First-principles data

HSE06+D3(BJ) predicts that C$_7$H$_9$NO$_2$S in P1 has a calculated smallest direct gap of 5.122 eV.